With PBEsol, we obtain for SnSi3 (space group R3m) (remark: doubtful: the gap is so narrow that the bands may be crossed or inverted) a computed E_gap of 0.1 eV.